| Crystal | Symmetry | System | Functional | Remark | Terrace-to-step segregation energy (lowest-energy site on each, positive for enrichment at steps) [eV] | Change in step line energy upon S segregation from the terrace to the step edge [meV/Å] | log10 enrichment factor of the preferred step site over the preferred terrace site from dilute-limit Boltzmann statistics at 25 °C | log10 enrichment factor of the preferred step site over the preferred terrace site from dilute-limit Boltzmann statistics at 200 °C | log10 enrichment factor of the preferred step site over the preferred terrace site from dilute-limit Boltzmann statistics at 400 °C |
|---|---|---|---|---|---|---|---|---|---|
| molybdenum | Im$\bar{3}$m | atomic sulfur adsorbed on the (110) surface, unreconstructed, with the step along [1-11], on the vicinal (5 4 -1) surface with terraces 11.5 Å wide, one S per 8.1 Å of step | RPBE on rescaled PBEsol geometries | the same calculation in r2SCAN+rVV10 missed its lab check | -0.08 | 9 | -1.3 | -0.8 | -0.6 |